DFT results

Formula; Case; Theory; DOS within ~0.2 eV of EF [states/eV per atom]
lanthanum nickel germanide La3Ni3Ge2; (001)-oriented film, ~8 Å thick, indexed on the ordered crystal's axes; r²SCAN; 0.884